Compound; Space group; System; Method; Remark; Electron affinity [eV]
ordered NiCl1.5Br0.5; C2/m, no. 12; 2D sheet, 1L; rev-vdW-DF2; -; 5.65
WSeTe; Pm, no. 6; 2D sheet, 2 monolayers; DFT (LDA); -; 4.01
MgCdSTe(11-20); P3m1, no. 156; 8.6 Å thick layer; DFT (PBEsol); -; 3.96
InGaNAs; P3m1; (11-20) surface, 3.7 Å film; DFT (PBE); -; 3.81
AlGa2As3(11-20); P3m1, no. 156; 8.0 Å thick layer; HSE06@PBE; -; 3.77
InP; -; (110)-oriented film, around 12 angstroms thick, outermost phosphorus swapped out for antimony; DFT (LDA); -; 4.09
PbSnBr6; R3, no. 146; 2D sheet, 2 monolayers; DFT (PBE); doubtful; 5.32
AuBr; -; sheet; hybrid DFT (HSE06); -; 2.86
wurtzite MgTe(10-10); -; 15.8 Å thick layer; LAK; -; 2.88
AgLiS(100); Cmcm, no. 63; 9.0 Å thick layer; PBE0@PBE; -; 2.50
Ge2Si(100); Imma, no. 74; 4.0 Å layer with hydrogen surface passivation; HSE06@PBE; -; 2.46
GeBi2Te4; R-3m; sheet, 2 layers; DFT (LDA); -; 4.50
4H-PbI2; P6_3mc, no. 186; 2D sheet, 1L; r²SCAN+rVV10; -; 3.67
zinc-blende SiGe; F-43m; (110) surface, 7.9 Å film, hydrogen-capped; WC; -; 3.42
SrCdGeTe4; -; (100) film, about 13 Å thick (on the ordered crystal's own axes); DFT (r2SCAN); -; 4.83
ordered Si0.5Sn0.5(100); Pmma, no. 51; 16.6 Å layer with hydrogen surface passivation; hybrid DFT (HSE06); -; 3.56